Calculated properties

When a (001)-oriented HfTiSi surface (Cmcm, No. 63) (film thickness 6.4 Å) is calculated with GGA-PBEsol, the vacuum work function is 3.94 eV.
When the (010) surface of Cs2AuCuO2 (C2/m) (8.7 Å film) is calculated with r²SCAN, the CBM depth below vacuum is 1.38 eV.
As measured, LiI (Fm-3m) has an electron affinity of 1.4 eV. When a (001)-oriented LiI surface (Fm-3m, No. 225) (film thickness 11.8 Å) is calculated with GGA-PBEsol, the CBM depth below vacuum is 1.78 eV.
When In2GaAlSe3S3 (P1, No. 1) is calculated with PBE+D4+SOC, the atomic volume is 21.5 Å3/atom.
In the lab, Ni (Fm-3m) shows a mean surface energy of 2.385 J/m² (high temperature, printed temperature unit doubtful). When a (001)-oriented Ni surface (film thickness 3.5 Å) is calculated with GGA-PBEsol, the surface formation energy is 2.62 J/m2.
When a (110)-oriented B2 HfRu surface (film thickness 11.3 Å) is calculated with DFT-LDA, the vacuum work function is 4.60 eV.
When a sheet of W2MoS4Se2 (Cm) (2 layers) is calculated with HSE06@PBE (remark: doubtful), the ionisation energy is 5.29 eV.
When a (100)-oriented InAl2P3 surface (Imm2, No. 44) (film thickness 5.9 Å) is calculated with DFT-LDA (remark: doubtful: it includes the strain energy of another functional's geometry), the surface formation energy is 1.04 J/m2.